At the HSE06 level, the (11-20) surface of Zr4ZnGaC2 in P-6m2 (4.9 Å film) (remark: doubtful: it includes the strain energy of another functional's geometry) shows a surface energy of 2.10 J/m2.
At the r²SCAN level, the (11-20) surface of Bi2AsS in R-3m (4.0 Å film) shows a work function of 4.14 eV.
At the HSE06 level, the (110) surface plane of ZrCs2Cl4Br2 in C2/m, no. 12 (12.7 Å thin film) shows a theoretical band gap of 4.54 eV.
At the GGA-PBEsol level, BaMgAl2Si in Imm2 shows an elastic Debye temperature of 379.9 K.
According to GGA-PBEsol, a neutral Ta vacancy (next to 2 Al, 6 Ta and 6 W) in Ta6W5Al in C2/m (24-atom cell, from the pure elements) has a formation energy of 4.05 eV.
According to r²SCAN, the (11-20) surface of Rb2NaIrCl6 in P-3m1 (10.5 Å film) has an electron affinity of 3.64 eV.
At the r²SCAN level, Sb replacing Se in 2H-NbSe2 in P63/mmc, no. 194 (substituted fraction x = 1/36) (remark: doubtful: the cells may differ in a second way, such as a distortion that only some of them made, so their differences needn't come from the stated change) shows a density of states within about 0.4 eV of the Fermi level of 0.661 states/eV per atom.
At the vdW-DF3-opt2 level, a neutral Pd vacancy defect (site 1 of 2) in Ni12Pd2Ge7 in P-6, no. 174 (42 atoms per supercell, pure elements as reference) (remark: doubtful: it includes the strain energy of another functional's geometry) shows a formation energy of 1.15 eV.
At the MS0 level, Ru7Ta5 in P-3m1, no. 164 shows a density of states within about 0.4 eV of the Fermi level of 1.036 states/eV per atom.
According to HSE06, the (110) surface plane of Au2Pd3Pt in P4/mmm, no. 123 (11.9 Å thin film) has a theoretical band gap of 0.00 eV.
At the HSE06 level, the (110) surface plane of ordered Hf0.8Zr0.2Co in P4/mmm, no. 123 (8.8 Å thin film) (remark: doubtful) shows a work function of 4.08 eV.
According to optB88-vdW, a neutral Al interstitial in In2AlTe4 in I-42m (28-atom cell) has a density of states within about 0.4 eV of the Fermi level of 0.237 states/eV per atom.